Computed values

compound; space group; method; remark; result; experiment
BaIrNiCu; R3m; MACE-MPA-0 (machine-learned potential); -; "C44 11.87 GPa; polycrystalline Poisson's ratio ν (Hill average) 0.324"; -
TaPtS₃Se; P3m1; HSE06+D3(BJ); doubtful: the cell is unstable against strain in DFT; "C44 10.34 GPa; polycrystalline Poisson's ratio ν (Hill average) 0.322"; -
ZrNbMoN3; P6322; MACE-MPA-0 (machine-learned potential); -; "C44 113.8 GPa; polycrystalline Poisson's ratio ν (Hill average) 0.341; polycrystalline longitudinal elastic wave velocity v_l 7.769 km/s; polycrystalline transverse sound velocity 3.814 km/s; θ_D^el 570.3 K"; -
ZrTiSi; P4/nmm; PET-OMat-S (machine-learned potential); -; "C44 67.44 GPa; polycrystalline Poisson's ratio ν (Hill average) 0.306"; -
ZrRhNiIn; F-43m; HSE06 hybrid DFT; -; "C44 70.46 GPa; polycrystalline Poisson's ratio ν (Hill average) 0.404; polycrystalline longitudinal elastic wave velocity v_l 4.737 km/s; polycrystalline transverse sound velocity 1.900 km/s; θ_D^el 253.0 K"; -
InGa4P4Sb; R3m; PET-MAD-S 1.6 (machine-learned potential); -; "C44 33.00 GPa; polycrystalline Poisson's ratio ν (Hill average) 0.263; Vickers hardness predicted by an empirical model 5.804 GPa; polycrystalline longitudinal elastic wave velocity v_l 5.078 km/s; polycrystalline transverse sound velocity 2.879 km/s; θ_D^el 335.6 K"; -
SnPtGe; F-43m; AM05; -; "C44 17.18 GPa; polycrystalline Poisson's ratio ν (Hill average) 0.418; polycrystalline longitudinal elastic wave velocity v_l 3.713 km/s; polycrystalline transverse sound velocity 1.390 km/s; θ_D^el 172.5 K"; -
ZrPdAl; P6₃/mmc; PET-OMat-S (machine-learned potential); -; "C44 35.22 GPa; polycrystalline Poisson's ratio ν (Hill average) 0.387; polycrystalline longitudinal elastic wave velocity v_l 4.879 km/s; polycrystalline transverse sound velocity 2.094 km/s; θ_D^el 269.3 K"; -
B2 ScPt; Pm-3m; optB88-vdW; -; "C44 55.38 GPa; polycrystalline Poisson's ratio ν (Hill average) 0.363; polycrystalline longitudinal elastic wave velocity v_l 4.245 km/s; polycrystalline transverse sound velocity 1.970 km/s; θ_D^el 252.7 K"; Debye temperature = 227 K (CsCl type, calorimetric, extrapolated to 0 K)
Ta₂ZrMoP₄; P3m1; PET-MAD-S 1.6 (machine-learned potential); -; "C44 154.8 GPa; polycrystalline Poisson's ratio ν (Hill average) 0.210; polycrystalline longitudinal elastic wave velocity v_l 5.902 km/s; polycrystalline transverse sound velocity 3.576 km/s; θ_D^el 466.8 K"; -
WPd₂Ag; P4/mmm; PET-MAD-S 1.6 (machine-learned potential); -; "C44 81.36 GPa; polycrystalline Poisson's ratio ν (Hill average) 0.312; polycrystalline longitudinal elastic wave velocity v_l 4.332 km/s; polycrystalline transverse sound velocity 2.263 km/s; θ_D^el 301.3 K"; -
TiAg₂Al; Fm-3m; DFT (PBEsol); -; "C44 81.84 GPa; polycrystalline Poisson's ratio ν (Hill average) 0.385"; -
Sr₃PBr₃; Pm-3m; DFT (PBEsol); -; "C44 14.04 GPa; polycrystalline Poisson's ratio ν (Hill average) 0.245; polycrystalline longitudinal elastic wave velocity v_l 4.034 km/s; polycrystalline transverse sound velocity 2.345 km/s; θ_D^el 241.8 K"; -
ordered Hg₀.₄Zn₀.₆S₀.₄Te₀.₆; R3m; PET-OMAD-S (machine-learned potential); -; "C44 15.89 GPa; polycrystalline Poisson's ratio ν (Hill average) 0.339; polycrystalline longitudinal elastic wave velocity v_l 3.406 km/s; polycrystalline transverse sound velocity 1.682 km/s; θ_D^el 187.8 K"; -
TaTi₃Sb₂P₂; P3m1; PET-OMat-S (machine-learned potential); -; "C44 103.8 GPa; polycrystalline Poisson's ratio ν (Hill average) 0.264; polycrystalline longitudinal elastic wave velocity v_l 5.404 km/s; polycrystalline transverse sound velocity 3.062 km/s; θ_D^el 384.5 K"; -
In7P2As3Sb2; R3m; DFT (PBEsol); -; "C44 21.86 GPa; polycrystalline Poisson's ratio ν (Hill average) 0.304; Vickers hardness predicted by an empirical model 3.621 GPa; polycrystalline longitudinal elastic wave velocity v_l 3.960 km/s; polycrystalline transverse sound velocity 2.101 km/s; θ_D^el 227.2 K"; -